{"compound": "Fe2CoNi", "space_group": "#119", "method": "DFT (PBEsol)", "DOS within ~0.2 eV of E_F [states/eV per atom]": 0.881, "avg. Fermi velocity v_F [10⁵ m/s]": 2.835, "DOS spin polarization near E_F [%]": -45.76, "largest single-site spin moment (m_max) [Bohr magnetons]": 2.525, "unscreened plasma energy averaged over polarisation directions [eV]": 5.570, "intraband plasma frequency ω_p (E ∥ ab) [eV]": 5.597}
{"compound": "WMoN2", "space_group": "#25", "system": "ε_biax = -1% in the (100) plane", "method": "DFT (PBE)", "DOS within ~0.2 eV of E_F [states/eV per atom]": 0.529, "elastic strain energy [meV per atom]": 4.781, "average in-plane stress (tensile positive) [GPa]": -7.558}
{"compound": "B1 YS", "method": "DFT (PBE)", "DOS within ~0.2 eV of E_F [states/eV per atom]": 0.439, "avg. Fermi velocity v_F [10⁵ m/s]": 8.976, "unscreened plasma energy averaged over polarisation directions [eV]": 6.946, "direction-averaged resistivity scaling figure of merit (ρ_0λ) [10⁻¹⁶ Ω m²]": 9.724}
{"compound": "VWO5", "space_group": "#38", "system": "using the SnWO5 cell parameters", "method": "DFT (PBEsol)", "DOS within ~0.2 eV of E_F [states/eV per atom]": 0.228, "DOS spin polarization near E_F [%]": 84.59, "largest single-site spin moment (m_max) [Bohr magnetons]": 0.792}
{"compound": "WMo", "space_group": "#65", "method": "r2SCAN meta-GGA", "DOS within ~0.2 eV of E_F [states/eV per atom]": 0.477, "avg. Fermi velocity v_F [10⁵ m/s]": 8.067, "G_H [GPa]": 141.8, "Hill-averaged Young's modulus [GPa]": 366.9, "ΔE (vs. Cmme phase) [meV per atom]": -3.22, "Poisson's ratio (Voigt–Reuss–Hill average)": 0.294}
{"compound": "MoP", "space_group": "#194", "system": "P63/mmc starting geometry", "method": "DFT (PBEsol)", "DOS within ~0.2 eV of E_F [states/eV per atom]": 0.428, "ΔE relative to the WC-type structure [meV per atom]": 24.47}
{"compound": "L10 PdZn", "space_group": "P4/mmm", "method": "rVV10", "DOS within ~0.2 eV of E_F [states/eV per atom]": 0.225, "avg. Fermi velocity v_F [10⁵ m/s]": 11.03}
{"compound": "delta′-NbN", "method": "DFT (PBEsol)", "DOS within ~0.2 eV of E_F [states/eV per atom]": 0.208, "avg. Fermi velocity v_F [10⁵ m/s]": 4.528}
{"compound": "PbGe9", "space_group": "Imm2", "method": "GFN1-xTB (tight binding)", "DOS within ~0.2 eV of E_F [states/eV per atom]": 0.046, "G_H [GPa]": 28.67, "Hill-averaged Young's modulus [GPa]": 74.94}
{"compound": "VW2N3", "space_group": "Amm2", "system": "+4.5% shear strain between [010] and [100]", "method": "DFT (PBEsol)", "DOS within ~0.2 eV of E_F [states/eV per atom]": 0.497}
{"compound": "Pd2PtNiGe2", "space_group": "#187", "method": "DFT-LDA", "DOS within ~0.2 eV of E_F [states/eV per atom]": 0.525}
{"compound": "V3S4", "space_group": "#12", "method": "r2SCAN meta-GGA", "DOS within ~0.2 eV of E_F [states/eV per atom]": 0.284, "DOS spin polarization near E_F [%]": 23.52, "largest single-site spin moment (m_max) [Bohr magnetons]": 1.837}